First-principles data

compound & symmetry & case & theory & impurity formation energy for a Fermi level at the center of the band gap [eV] \\
\hline
Sn$_2$Ra$_3$S$_7$ & P2$_1$/c & K substitutional on Ra & the study of a defect (r2SCAN+rVV10, against HSE06's band edges, with one trapped carrier's self-interaction removed) & -0.01 \\
Ga$_4$HgP$_4$Se & R3m & Zn substitutional on Ga & the study of a defect (r2SCAN, against HSE06's band edges) & 0.13 \\